Calculated properties

r2SCAN+rVV10 gives C4H4Li2O6 (space group C2) a calculated band gap of 5.0 eV.